Calculated properties

According to DFT-r2SCAN, CdZn<sub>2</sub>SSe<sub>2</sub> in Cm, no. 8 has a bulk elastic modulus of 64 GPa.

At the DFT-PBEsol level, ScIrGa in Pnma shows a bulk elastic modulus of 146 GPa.

According to MACE-MPA-0 (machine-learned potential), Al<sub>6</sub>PAs<sub>5</sub> in C2, no. 5 has a bulk elastic modulus of 87 GPa.

At the DFT-r2SCAN level, CaPb<sub>2</sub>SnTeS<sub>3</sub> in Pm, no. 6 shows a bulk elastic modulus of 42 GPa.

According to DFT-PBEsol, Ni<sub>4</sub>Co<sub>8</sub>Pd<sub>3</sub>Pt in P3m1, no. 156 has a bulk elastic modulus of 227 GPa.

According to DFT-PBEsol, Sr<sub>2</sub>ZnAl<sub>3</sub> in Cm, no. 8 has a bulk elastic modulus of 46 GPa.

At the MACE-MPA-0 (machine-learned potential) level, ZrTi<sub>2</sub>Re<sub>8</sub>Al in P3m1, no. 156 shows a bulk elastic modulus of 279 GPa.

According to MACE-MPA-0 (machine-learned potential), TlHfS<sub>2</sub>Cl in P2<sub>1</sub>/m, no. 11 has a bulk elastic modulus of 27 GPa.